NiGe₂ [Cmce, No. 64]
functional: r²SCAN
crystallographic density Dx: 7.62 g cm⁻³
decomposition energy (negative if stable): 89 meV per atom
cohesive energy of the solid: 4.22 eV/atom
electronic DOS g(EF): 0.37 per eV per atom

Ba₂AgO₂Cl [P6̄m2, No. 187]
functional: r2SCAN+rVV10
calculated minimum direct energy gap: 3.09 eV

BaZrF₆ [Cmcm, No. 63]
functional: PBE
formation enthalpy: -3.82 eV/atom

Cs₂PtI₂Cl₄ [I4/mmm, No. 139]
functional: HSE06
calculated band gap Eg: 0.60 eV

Sr₂Mn₃P₂S₂ [P4/nmm, No. 129]
functional: r2SCAN+rVV10
total magnetic moment per atom: 0.00 μB/atom

Rb₂MgMnF₆ [P4/mmm, No. 123]
functional: r2SCAN+U
crystallographic density Dx: 4.23 g cm⁻³

LaAuO₂ [Pnnm, No. 58]
functional: r²SCAN
total magnetic moment per atom: 0.00 μB/atom

MgMoBe4 [F-43m]
functional: r²SCAN
total magnetic moment per atom: 0.00 μB/atom

LiNiFeO₃ [Imm2, No. 44]
functional: r2SCAN+U
crystallographic density Dx: 5.24 g cm⁻³
decomposition energy (negative if stable): 6 meV per atom

scheelite LiGdF₄
functional: r2SCAN+rVV10
calculated minimum direct energy gap: 6.60 eV

TlBiO2I [P4/mmm]
functional: HSE06
calculated band gap Eg: 2.26 eV

MnAu₂ [I4/mmm, No. 139], transition: Curie
functional: PBE force theorem
θCW (magnetic force theorem): 939 K
magnon bandwidth from the magnetic force theorem: 165 meV
spin-wave stiffness D from the magnetic force theorem: 264 meV Å²
measured: Curie-Weiss temperature 451 K (tetragonal, magnetic susceptibility)

VSeCl [P3̄m1, No. 164]
functional: r2SCAN+rVV10
volume: 21.6 Å^3/atom

Cs₂PbPdCl₆ [Fm3̄m, No. 225]
functional: r2SCAN+rVV10
calculated minimum direct energy gap: 0.72 eV

Tl₃PS₄ [Cmc2₁, No. 36]
functional: r2SCAN+rVV10
total magnetic moment per atom: 0.00 μB/atom

CsLiAu2S2 [Cmme]
functional: r2SCAN+rVV10
crystallographic density Dx: 6.82 g cm⁻³
decomposition energy (negative if stable): 87 meV per atom
cohesive energy of the solid: 3.47 eV/atom